Calculated properties

- 4H-SiC (space group P6_3mc, #186), complex formed by interstitial hydrogen and substitutional beryllium on the silicon site, 4H polytype, charge 0, spin 1/2, on the quasi-cubic site of Si, about C1 symmetry, nucleus: Si with 4 C at 1.87 to 1.90 Å, 1.87 Å from the atom with the most spin: DD-PBE0 on HSE06 geometries Voronoi spin population of the atom 0.005 electrons